According to r²SCAN, Ba5Te3I3(0 0 1) surface (space group C2/m) has an E_vac − E_F of 2.45 eV.

According to Boltzmann equation in r2SCAN, with Ca's mass set to 87.6, calcium titanium oxide (CaTi2O5) (space group Pmmn) (temperature: 300, mass of: Ca, mass: 87.6) has a coherence fraction κ_C/(κ_P + κ_C) at 300 K from r2SCAN BTE calculations with one element's mass modified of 7.81 %, a four-phonon contribution to the total scattering rate of heat-carrying phonons at 300 K with one element's mass modified (BTE, r2SCAN) of 6.5 %, a phonon MFP at 50% κ_L accumulation at 300 K from the r2SCAN BTE with the atomic mass of one element modified of 12.6 nm, a κ_L along a at 300 K (BTE, r2SCAN, one element's mass modified) of 7.12 W/(m·K), a b-axis lattice thermal conductivity at 300 K (BTE, r2SCAN) with the atomic mass of one element changed of 4.00 W/(m·K) and a c-axis lattice thermal conductivity at 300 K from the Boltzmann transport equation in r2SCAN with the atomic mass of one element altered of 3.79 W/(m·K).

According to r²SCAN, the (1 1 1) surface of Mg3Zn2Ga3 intermetallic (space group Pmmm) has a specific surface energy of 0.67 J m-2.

At the r²SCAN level, MnCuZnGa intermetallic (space group Pmmm) shows a V/N of 13.4 Å3/atom.

At the isotropic Eliashberg theory in r2SCAN level, BaPd2Ga intermetallic (space group Pmmn) shows a r2SCAN superconducting transition temperature from isotropic Eliashberg theory of 0.0 K.

According to AMSET without the carriers' screening of phonons (r2SCAN's bands fitted to HSE06's, with spin-orbit coupling), calcite-type NaNO3 has a μ_n at 900 K from AMSET of 0.0 cm2/V·s, a peak n-type thermoelectric power factor S²σ at 900 K from AMSET of 0.9 μW/(cm K²), a Seebeck coefficient calculated with AMSET at 900 K and an electron concentration of 10¹⁹ cm⁻³ of -562 μV K⁻¹, a maximum figure of merit zT under electron doping at 900 K using an assumed lattice thermal conductivity of 0.08, a μ_e (AMSET, 900 K, second-best axis) of 0.0 cm2/V·s and an electron POP scattering rate at 900 K (undoped crystal) of 3017.9 per ps.

Measurements on Mg2GeO4 (spinel, Fd-3m) find an optical gap of 5.1 eV (film, spectroscopic ellipsometry). At the HSE level, Mg2GeO4 (space group Fd-3m) shows a calculated smallest valence-to-conduction band separation at the same k-point of 5.28 eV.

At the rev-vdW-DF2 level, Er2NCl2 (space group P-3m1) shows a formation energy per atom of -2.19 eV per atom.